| compound | system | theory | remark | ΔE_sol for host + monoclinic TaON → doped host + monoclinic HfO₂ [eV per Ta] | Δ(E_vac,near − E_vac,far) on doping (faces near to and far from the dopants) [eV] |
|---|---|---|---|---|---|
| a free-standing (100) film of 6 cation layers cut from polar orthorhombic (Pca21) HfO2 | polar axis c, 1×2 cell, bare, doped with 1 Ta for Hf and 1 N for O per 51 Å² cell, dopants in the outermost cation layer | r²SCAN on r²SCAN+rVV10 geometries | not checked against measurements | -0.209 | -0.26 |